According to r2SCAN+rVV10, the band of the Si-H stretch of SiH3 bonded to Ge (one mode per cell) at the reacting site before the step SiH3* → SiH* + H2(g) (at two bonded surface atoms (Ge-SiH3 and Ge-H)) on otherwise H-covered Ge(110) (1.4 nm² cell) (remark: not checked against measurements; this method's intensities are noisy on Si and Ge, and weak ones by twofold or more) has an I$_{IR}$ per cell (E ⊥ surface) of 0.0 km/mol.